At the r²SCAN level, a neutral Mo vacancy (Vac_Mo) in tetragonal Mo2RhV3 [P4/mmm, tetragonal] (cell size N_atoms = 24) shows an average outward breathing displacement of the defect's nearest neighbours of -0.031 Å and a maximum change in position of a host atom of 0.069 Å. According to GGA-PBEsol, a neutral In vacancy (V_In) (site 1 of 3) in monoclinic AsIn3NSb [Cm, monoclinic] (cell size N_atoms = 36) has a DOS within ~0.4 eV of EF of 0.147 states/eV per atom.